At the r²SCAN level, Gd6Hg2N (No. 123) shows a computed band gap of 0.0 eV.
At the HSE06 level, CsScSe2 (No. 15) shows a computed band gap of 2.9 eV.
At the HSE06 level, NaLiBa2F6 (No. 87) shows a computed band gap of 8.5 eV.
According to r²SCAN, RbAg2NbS4 (No. 12) has a computed band gap of 1.9 eV.
According to r²SCAN+U, LaCoO2 (R-3m) has a computed band gap of 1.8 eV.
According to HSE06, IrAsBr (No. 164) has a computed band gap of 1.9 eV.
At the HSE06 level, Cs2Sb (I4/m) shows a computed band gap of 0.4 eV.
According to HSE06, Ni3CoO4 (No. 166) has a computed band gap of 3.8 eV.
At the DD-r²SCANH level, quartz-type BPO4 (No. 152) shows a computed band gap of 11.8 eV.
According to HSE06, RbTaSe3 (No. 160) has a computed band gap of 0.5 eV.
At the r²SCAN+rVV10 level, SO3 (No. 9) shows a computed band gap of 5.8 eV.
At the HSE06 level, PtSnBr6 (No. 148) shows a computed band gap of 1.6 eV.
At the HSE06 level, KBaNbO4 (No. 12) shows a computed band gap of 5.9 eV.
At the HSE06 level, Cs4KF5 (No. 166) shows a computed band gap of 7.3 eV.
According to HSE06, FeOCl-type ZrNI has a computed band gap of 2.2 eV.
According to GGA-PBE, YPt2B2 (No. 15) (no spin) has a computed band gap of 0.0 eV.
At the DD-RSH-CAM with spin-orbit coupling level, Li2LuScO4 (No. 13) shows a computed band gap of 7.9 eV.
At the HSE06 level, MgHf2O5 (No. 12) shows a computed band gap of 5.6 eV.
According to PBE0, RaHfF6 (R-3) has a computed band gap of 10.0 eV.
According to GGA-PBE, Tb2Mo4Al3B6 (No. 166) (remark: 4f levels left out) has a computed band gap of 0.0 eV.
According to HSE06, AlVO4 (No. 2) has a computed band gap of 4.7 eV.
At the r²SCANh level, La2Pd2O5 (No. 84) shows a computed band gap of 2.4 eV.
According to r²SCAN, LaCu5Si3 (No. 63) has a computed band gap of 0.0 eV.
At the r²SCAN level, LiAgAl2S4 (No. 31) shows a computed band gap of 3.0 eV.
At the HSE06 level, w-BN (P63mc) shows a computed band gap of 6.5 eV. Experimentally, BN (h-BN, P63/mmc) has a band gap of 5.97 eV (approximate).
According to HSE06, RbNaY2Te4 (No. 166) has a computed band gap of 2.0 eV.
At the r²SCAN+rVV10 level, KBaAu2Sb2 (No. 164) shows a computed band gap of 0.0 eV.
According to HSE06, Cs2SnBr2Cl4 (I4/mmm) has a computed band gap of 3.1 eV.
According to r²SCAN, Li4CrMn2P3 (No. 129) has a computed band gap of 0.0 eV.
At the r²SCAN level, ScPdIn (No. 189) shows a computed band gap of 0.0 eV.
At the HSE06 level, RaBa2Sb2 (Pnma) shows a computed band gap of 1.0 eV.
According to HSE06, Li4NbSe2Cl3 (R-3m) has a computed band gap of 1.5 eV.